{"compound": "monoclinic Fe2Mn2PdPt", "space_group": "P2/m, #10", "system": "fixed Mn2Fe2PdNi cell", "method": "r²SCAN", "mean density of states in a window of roughly ±0.2 eV centred on EF [states/eV per atom]": 0.623, "near-EF spin polarization [%]": -47.98, "largest local spin magnetic moment μ_spin [μ_B]": 3.644}
{"compound": "tetragonal HgNi2Pt8Zn", "space_group": "I4/mmm, #139", "method": "r²SCAN", "mean density of states in a window of roughly ±0.4 eV centred on EF [states/eV per atom]": 0.672, "near-EF spin polarization [%]": -23.89, "highest zone-center phonon frequency of the computed cell [1/cm]": 242.4, "largest local spin magnetic moment μ_spin [μ_B]": 1.077, "mixing energy relative to Pt4NiZn and Pt4NiHg in the P4/mmm structure [meV atom⁻¹]": 14.28}